Calculations on a (110)-oriented surface of Pt$_{2}$AuZn$_{3}$ (P4/mmm) (6.0 Å thick) with r²SCAN+SOC yield a calculated VBM–CBM gap of 0.0 eV.
Calculations on a (010)-oriented surface of NiBi$_{3}$ (Pnma) (10.2 Å thick) with DFT-HSE06 yield an electronic density of states near the Fermi level (within about 0.2 eV) of 0.253 states/eV per atom.
With SG4, we obtain for Sn substituting for Ge (9-fold site) in BaPd6Ge4 (P-6m2) (1 in 12) (remark: doubtful: it includes the strain energy of another functional's geometry) an energy of substitution of 0.1 eV.
With BEEF-vdW, we obtain for BaLaCo2O5 (P4/mmm) a calculated VBM–CBM gap of 0.0 eV.